* BaAl₄O₇ in C2/c, monoclinic: MACE-MPA-0 (machine-learned potential) (remark: without LO-TO splitting) highest Γ-point phonon frequency 941 cm-1
* ordered Ga₀.₅In₀.₅CrO₄ in P3̄m1, trigonal: PBEsol (remark: without LO-TO splitting) highest Γ-point phonon frequency 1011 cm-1
* Cd₄La₃YPd₈ in R3̄m, rhombohedral: PET-OMat-S (machine-learned potential) (remark: without LO-TO splitting) highest Γ-point phonon frequency 174 cm-1
* Mg3SSe2 in P3m1: PET-OMAD-S (machine-learned potential) (remark: without LO-TO splitting) highest Γ-point phonon frequency 361 cm-1
* Zr₂Au₂C in R3̄m, rhombohedral: PBEsol (remark: without LO-TO splitting) highest Γ-point phonon frequency 583 cm-1
* InGaCdO₄ in R3m, rhombohedral, in the InGaZnO₄ lattice: PBEsol (remark: without LO-TO splitting) highest Γ-point phonon frequency 708 cm-1
* CsMgZn₃As₃ in Pmm2, orthorhombic: PET-MAD-S 1.6 (machine-learned potential) (remark: without LO-TO splitting) highest Γ-point phonon frequency 309 cm-1
* C₁₀H₈I₂N₂Pt in C2/c, monoclinic, pressurized to 6 GPa: rVV10 (remark: without LO-TO splitting) highest Γ-point phonon frequency 3146 cm-1
* Ca₂ScBiO₆ in Fm3̄m, cubic: PBEsol (remark: without LO-TO splitting) highest Γ-point phonon frequency 807 cm-1
* rutile-type ZrO2 in P42/mnm: PBEsol (remark: without LO-TO splitting) highest Γ-point phonon frequency 769 cm-1 [lab value: ZrO2 (monoclinic, P21/c): highest zone-centre phonon = 757 cm⁻¹ (highest Raman-active mode, Raman spectroscopy)]
* mercuric cyanamide in R3̄m, rhombohedral: PET-OMAD-S (machine-learned potential) (remark: without LO-TO splitting) highest Γ-point phonon frequency 1969 cm-1
* In₃Ga₂N₂Sb₃ in C2, monoclinic: PET-MAD-S 1.6 (machine-learned potential) (remark: without LO-TO splitting) highest Γ-point phonon frequency 547 cm-1
* Ti₃Rh₆SnPb₂ in Immm, orthorhombic: PBEsol (remark: without LO-TO splitting) highest Γ-point phonon frequency 247 cm-1
* MgCd₅Se₂Te₄ in P3m1, trigonal: PBEsol (remark: without LO-TO splitting) highest Γ-point phonon frequency 271 cm-1
* VIr₂Zn in P4/mmm, tetragonal: PBEsol (remark: without LO-TO splitting) highest Γ-point phonon frequency 293 cm-1
* KNa2VSe4 in I-42m: PET-OMat-S+D3(BJ) (machine-learned potential) (remark: without LO-TO splitting) highest Γ-point phonon frequency 362 cm-1
* CsRhS₂ in R3̄m, rhombohedral: r2SCAN (remark: without LO-TO splitting) highest Γ-point phonon frequency 319 cm-1
* CdZr₃O in Cmcm, orthorhombic: PBEsol (remark: without LO-TO splitting) highest Γ-point phonon frequency 469 cm-1
* UAu₂ in P6/mmm, hexagonal: PET-OMat-S (machine-learned potential) (remark: not the ground state; without LO-TO splitting) highest Γ-point phonon frequency 134 cm-1
* Sr₂PdAg in P4/mmm, tetragonal: MACE-MPA-0 (machine-learned potential) (remark: without LO-TO splitting) highest Γ-point phonon frequency 120 cm-1
* MnFe2MgN in P4/mmm: SOGGA (remark: without LO-TO splitting) highest Γ-point phonon frequency 598 cm-1
* FeRu₃ in I4/mmm, tetragonal: SevenNet-l3i5 (machine-learned potential) (remark: not the ground state; without LO-TO splitting) highest Γ-point phonon frequency 221 cm-1
* Ni₅TlP in P4/mmm, tetragonal: SevenNet-l3i5 (machine-learned potential) (remark: without LO-TO splitting) highest Γ-point phonon frequency 325 cm-1
* AuAlO₂ in Pna2₁, orthorhombic: MACE-MPA-0 (machine-learned potential) (remark: without LO-TO splitting) highest Γ-point phonon frequency 784 cm-1
* MnGeO₄ in C2/m, monoclinic: rVV10 (remark: without LO-TO splitting) highest Γ-point phonon frequency 598 cm-1
* HIrS2 in Pmn21: rev-vdW-DF2 (remark: without LO-TO splitting) highest Γ-point phonon frequency 2462 cm-1
* La₃Ni₂N₃P₂ in I4/mmm, tetragonal: PBEsol (remark: without LO-TO splitting) highest Γ-point phonon frequency 794 cm-1
* InAl₆BN₈ in P3m1, trigonal: PET-OMat-S (machine-learned potential) (remark: without LO-TO splitting) highest Γ-point phonon frequency 1115 cm-1
* Fe₄Co₅ in I4/mmm, tetragonal: MACE-MPA-0 (machine-learned potential) (remark: without LO-TO splitting) highest Γ-point phonon frequency 278 cm-1
* InB₆As₇ in R3, rhombohedral: PBEsol (remark: without LO-TO splitting) highest Γ-point phonon frequency 657 cm-1
* La₃Pt₂AuIn₃ in P6̄2m, hexagonal: r2SCAN (remark: without LO-TO splitting) highest Γ-point phonon frequency 148 cm-1
* Ca₂GaNbO₆ in I4/m, tetragonal: PBEsol (remark: without LO-TO splitting) highest Γ-point phonon frequency 828 cm-1